monoclinic hafnium oxide, Cr substitutional on Hf (CrHf), total spin moment of 3 μB in the -1 charge state and 4 μB in the -2 charge state
functional: DFT-HSE06
remark: such energies were too low in their lab check
vertical optical ionization energy, electron to the conduction band, initial charge state -2: 3.28 eV